DFT results

Within HSE06, an O vacancy holding one H (charge 0; as H on metal; the missing O was bonded to 2 In and 2 Zn; nearest metals Zn at 1.9 Å, Zn at 2.1 Å, In at 2.1 Å, In at 2.3 Å and In at 3.7 Å) in amorphous indium gallium zinc oxide with an atomic ratio of In:Ga:Zn = 5:1:6 (remark: not checked against measurements; a learned potential made the glass) is found to have a ΔE vs. the mean of the q+1 and q−1 charge states (state q never stable if ΔE > 0) of 1.33 eV.
Within rev-vdW-DF2, SiHCH3 adsorbed on Co/Si-terminated CoSi(100) (remark: some starts fell apart, so it may be short-lived) is found to have a d_min(Si–Co), adsorbate Si to surface Co of 2.23 Å, a shortest bond between an Si atom of the adsorbate and an Si atom of the surface of 2.32 Å, a d_min(H–Co), adsorbate H to surface Co of 1.58 Å, a C–H bond length in the adsorbate of 1.10 Å, a C–Si bond length in the adsorbate of 1.87 Å and a Si–H bond length in the adsorbate of 1.79 Å.
A free-standing [100] NW (diameter 1.07 nm) of cubic Au [Fm-3m] (21 atoms per repeat) was studied in RPBE on rescaled r2SCAN geometries, where its electronic density of states at the Fermi energy, N(EF) equals 0.403 states/(eV atom).
The reaction Ga* + 3 F* + 2 CH3COOH(g) → Ga vacancy + GaF(CH3COO)2(g) + 2 HF(g) at a top Ga atom (originally bonded to 3 F and 2 O) on F-terminated β-Ga2O3(010) (11.6 F/nm²) (1.37 nm² cell) was studied in ωB97M-V//r2SCAN+rVV10 (remark: r2SCAN+rVV10 missed its lab check on which materials etch; the surface is metastable, as it has a lower form), where its overall reaction energy per removed atom equals 4.19 eV.